Simulation summary

[HSE06 on r2SCAN geometries] amorphous InGaZnO4 (cooled at 3 K/ps), O atom (bonded to 1 In, 1 Ga and 2 Zn; 2.99 Å from the defect) at interstitial H (charge -1; as H on metal; nearest metals Ga at 1.7 Å, Zn at 1.9 Å, Ga at 2.4 Å, Ga at 2.6 Å and Ga at 3.2 Å) (remark: such values missed their lab check; a learned potential made the glass; usually not the lowest form at this charge): C_Q(¹⁷O) = -1.98 MHz